Simulation summary

According to r2SCAN+rVV10, KLiScCl5 (C2/c) has a me* (2° from [001]) of 1.1 m_e and a me* at 2° from the (100) plane normal of 10 m_e.
At the DFT-r2SCAN level, monoclinic V2MoO8 (#12) shows a me* along c of 0.14 m_e and a b-axis electron effective mass of 0.16 m_e.